r2SCAN meta-GGA run on ZnBe3S2Te2(11-20) slab in #160, 3.8 Å film finished: VBM depth below vacuum = 6.2 eV